BaMnCO₃F₂ (P6₃/m) by LDA+U -> largest on-site spin moment 4.621 μ_B